Calculated properties

1. ZrNbCo (Fmmm): r2SCAN field gradient Vzz (Zr) -10.7 ×10²¹ V/m², field gradient's asymmetry (Zr) 0.93, quadrupole coupling size (Zr) 45.4 MHz, highest NQR line (Zr) 12.2 MHz, field gradient Vzz (Nb) 4.61 ×10²¹ V/m², field gradient's asymmetry (Nb) 0.08